Compound  Space group  System  Functional  Remark  Smallest-magnitude principal value of the ⁷⁵As hyperfine tensor [MHz]  Arsenic-75 hyperfine tensor eigenvalue with the middle absolute value [MHz]  Arsenic-75 hyperfine tensor eigenvalue with the largest absolute value [MHz]
zinc-blende GaAs  F4̄3m  substitutional B on the Ga site adjacent to a Ga vacancy, charge 0, spin 3/2, about Cs symmetry, nucleus: As with 1 B at 2.13 Å and 2 Ga at 2.49 to 2.50 Å, with the most spin  HSE06  the ground state is unsure; the isotropic part lacks core polarization; in a test radical the isotropic part was over 25% off the all-electron value  18.7  23.7  211